{"compound": "V_O–Al_Hf defect associate at the (011) wall between head-to-tail 90° domains in polar Pca2₁ Hf0.5Zr0.5O2", "system": "a twin that exchanges b and c, by the operation (a,c,b), cations ordered in planes that alternate along a, charge +1, defect at (0, 0, 0) and (0.25, -0.25, -0.25) of the non-polar parent's cell, 3-fold O site, one defect per 75 Å² of wall", "method": "r²SCAN+rVV10", "shortest bond length of Al at its most favorable position at the domain wall [angstrom]": 1.80, "Bader charge on Al at the lowest-energy domain-wall site [e]": 2.58, "shortest bond length of Al in the energetically favoured domain [angstrom]": 1.86, "net Bader charge of Al in the lower-energy domain [e]": 2.59}